Calculated properties

Crystal; System; Method; Shortest W–Cl bond [Å]; d_max(W–Cl) [Å]; W(adsorbate)-N(surface) bond distance [Å]; Δz above the uppermost heavy atom of the adsorbate-free surface [Å]
clean (100) surface of TiN; W atom (bonded to 5 Cl, and to N of the surface) of intact adsorbed WCl5, coverage 0.86 per nm²; r2SCAN+rVV10; 2.36; 2.43; 2.15; 2.2